Simulation summary

PBEsol gives rock-salt ZnO with 4.17% Ge substitution and 4.17% compensating cation vacancies (both per cation site) (stress-free, one quasi-random Zn44Ge2O48 cell) (remark: the same calculation in r2SCAN+rVV10 missed its lab check) a total energy relative to the wurtzite structure of 153.8 meV per formula unit.
r2SCAN molecular dynamics predicts that one impact of a neutral 25 eV N atom on monoclinic-phase HfO2(-111) without adsorbates (incident along the normal, on a line that passes 0.80 Å from O 1.2 Å below the top and 1.59 Å from Hf 1.2 Å below the top, slab at 0 K, at the moment of the greatest force on the projectile) (remark: the total energy wasn't well conserved; one trajectory, not a mean) has a projectile kinetic energy E_k of 13.86 eV.
HSE06 on r2SCAN geometries gives an In atom (neighbours O at 2.11, 2.14, 2.23, 2.24, 2.28 and 2.35 Å; nearest metal Ga at 3.03 Å; 5.74 Å from the defect) at an O vacancy with one H 2.5 Å away (charge 0; as H on metal; the missing O was bonded to 2 In and 2 Zn; the metals nearest to the vacant site are In at 2.3 Å, Zn at 2.4 Å, Zn at 2.4 Å, In at 2.8 Å and Zn at 2.9 Å) in non-crystalline InGaZnO4 (remark: not checked against measurements; a learned potential made the glass; it may ionize in a larger cell; this method's Ga and In couplings were 30 to 70% too small in two measured radicals; the isotropic part lacks core polarization; this form is never the stable one in HSE06) an a_iso(¹¹⁵In) of 237 MHz, a smallest-magnitude eigenvalue of the In-115 hyperfine matrix of 232 MHz, a principal ¹¹⁵In hyperfine coupling constant of intermediate magnitude of 232 MHz and a ¹¹⁵In hyperfine coupling tensor principal component (largest in magnitude) of 247 MHz.
ωB97M-V//ωB97X-D3(BJ) predicts that the gas-phase dissociative electron attachment e⁻ + Si(OMe)3(dmp) → Si(OMe)3 + dmp⁻ (dmp: 3-dimethylaminopropyl) (remark: not checked against measurements) has an E_th (thermochemical, 0 K) of 4.10 eV.
ωB97M-V/SMD//B3LYP-D4 predicts that aqueous-phase acidic Si–Cl hydrolysis with H3O⁺ in a Si(SiH3)3–Cl cluster representing silicon after halogen etching (4 further explicit waters, etchant at 1 mol/L, associative path) (remark: this method missed its lab check; probably too high, as the hydronium must stay beside the bond) has a Gibbs free energy of activation ΔG‡ at 25 °C for the greatest climb from the reactants or any previously reached minimum of 50.9 kJ mol⁻¹, a log10 of the per-bond transition state theory rate in s⁻¹ at 25 °C in 1 M etchant of 3.9 and an Eyring log(k_2/M⁻¹ s⁻¹) per bond at 25 °C and infinite dilution of 3.9.
r2SCAN predicts that Cu diffusion along the (10-11)[1-210] symmetric tilt grain boundary in hcp Ru (remark: this method missed its lab check) has a Cu–V pair migration energy along [1-210] (Ru sites) of 1.87 eV and a Cu–V pair migration energy along [10-1-2] (Ru sites) of 2.52 eV.
PW6B95-D3(BJ)//ωB97X-D3(BJ) gives the gas-phase protolysis Ir(CH2CHCHCH2)Cp + N2H4 → Ir(CH2CHCHCH2)(NH2NH) + CpH (remark: the same calculation in ωB97M-V missed its lab check on transition metals' reaction enthalpies) an enthalpy change of the reaction at 298 K of 153.6 kJ mol⁻¹.
LAK with a full core hole on r2SCAN geometries predicts that an O atom (neighbours Zn at 2.02 Å (which has 4 O), In at 2.12 Å (5 O), Zn at 2.16 Å (5 O), In at 2.19 Å (4 O); 2.85 Å from the defect) at an O vacancy (charge 0; the missing O was bonded to 2 In and 1 Zn; nearest metals Zn at 1.6 Å, In at 1.7 Å, In at 1.8 Å, In at 3.3 Å and Zn at 3.6 Å) in amorphous indium zinc oxide with an atomic In:Zn ratio of 1:2 (1 eV broadening, energy scale calibrated to ZnO's measured peak) (remark: not checked against measurements; a learned potential made the glass) has an O K-edge XANES peak height (absolute cross section, peak 1 of 5) of 0.61 Mb, a X-ray absorption cross-section σ at the 2nd of 5 O K-edge peaks of 0.95 Mb, an O K-edge XAS peak height (absolute cross section, 3rd of 5 peaks) of 0.71 Mb, an O K-edge XAS peak cross-section (peak 4 of 5) of 0.48 Mb and an O K-edge XAS peak cross-section (peak 5 of 5) of 0.44 Mb.
RPBE on rescaled r2SCAN geometries gives a freestanding 0.61 nm (001) film of PdSi in Pnma, No. 62 (8 atomic layers, both faces Si-terminated and cut 0.73 Å above the next Pd layer, 300 K, current along [100]) (remark: not checked against measurements) a ballistic electrical conductance per unit transverse length of 3.32 G₀/nm, a Sharvin conductance per unit area of 0.415 ×10¹⁵ S/m², a ballistic conductance per unit area relative to bulk of 0.714 and a conductivity ratio σ/σ_bulk assuming equal, constant relaxation times of 0.308.
r2SCAN predicts that an O atom (bonded to 2 In and 1 Zn; 1.67 Å from the defect) at interstitial H (charge -1; as a hydroxyl; nearest metals Zn at 2.5 Å, Zn at 2.6 Å, In at 2.7 Å, In at 2.8 Å and In at 2.9 Å) in amorphous indium zinc oxide with an atomic In:Zn ratio of 2:1 (remark: such values missed their lab check; a learned potential made the glass; metals trap two of the electrons, and in HSE06 such forms are almost never as stable as charge +1; includes a lasting rearrangement of the glass) has a C_Q (e²qQ/h) of ¹⁷O of 3.99 MHz and an asymmetry η_Q of the quadrupole coupling tensor of 0.71.
r2SCAN-D4//ωB97X-D3(BJ) gives the gas-phase protolysis TiCp(OH)2Cl + H2O → TiCp(OH)3 + HCl (remark: the same calculation in ωB97M-V missed its lab check on transition metals' reaction enthalpies) an enthalpy change of the reaction at 298 K of 40.8 kJ mol⁻¹.
HSE06 gives F on O's site next to Sc on Zr's site in monoclinic ZrO2 in P21/c (charge +1, spin 1/2, on the O site with 3 Zr at a mean 2.09 Å, about C1 symmetry, nucleus: O with 1 Sc at 2.16 Å and 2 Zr at 2.19 to 2.26 Å, with the most spin) a N_p↑ − N_p↓ in the atom's PAW sphere of 0.668 electrons.
r2SCAN+rVV10 predicts that the reaction N-Zr(NEtMe)3* + NH3 → N-Zr(NH2)(NEtMe)2* + HNEtMe (co-reactant's ligand exchange; following N-H* + Zr(NEtMe)4 → N-Zr(NEtMe)3* + HNEtMe; the grafted Zr is bonded to one NH and one NH2 of the surface) on β-Si3N4(0001) with 6.0 surface NH2 and 6.0 surface NH species per square nanometre (1.50 nm² cell) has a q_B(reacting Zr, TS) of 2.44 e and a q_B(reacting H, TS) of 0.49 e.
r2SCAN+rVV10 gives the reaction Ti-O + CH3OH → Ti-OCH3 + H-O of one molecule with one Ti-O bond in glassy TiO2 (at one 1.93 Å bond picked for a low product, with the attacked Ti bonded to 5 O, and the leaving O to 2 Ti at an angle of 155° to the bond, at the transition state) (remark: a learned potential made the glass; other bonds change too; the attacked bond doesn't fully break) a net atomic charge on the attacked Ti (Bader) of 2.34 e, a Bader charge on the leaving O atom of -1.19 e, a Bader charge q of the O from the incoming molecule of -1.23 e and a QTAIM charge of the transferred H atom of 0.63 e.
optB88-vdW on rev-vdW-DF2 geometries predicts that an ordered monolayer of the carboxylic acid C8H8O2 (R-COOH → RCOO* + H*, R = benzyl, H* on a surface anion) on unpassivated (110) face of rutile-structured SnO2 (remark: not checked against measurements; sensitive to the slab's thickness; a small difference, which magnifies errors) has a differential reaction energy per molecule from 2.33 to 3.11 molecules/nm² (negative = favorable) of -2.4 eV.
harmonic transition-state theory on r2SCAN+rVV10//rev-vdW-DF2 predicts that Al(CH3)2Cl* → Al(CH3)2* + Cl* on Al/Ni-terminated NiAl(110) with 7.5 preadsorbed CH3 per nm² (0.94 nm² cell) (remark: the same calculation in rev-vdW-DF2 missed its lab check on clean surfaces' barriers; the layer rearranges into a higher form than its reference, and a lower one may exist; an adsorbed state may be short-lived; the layer has a lower arrangement that the search missed; the barrier may be far too high, as the path may not begin at the reactant's lowest pose) has a lg(k_rev/s⁻¹) at 300 °C, site-normalised, unit coverages of 3.9.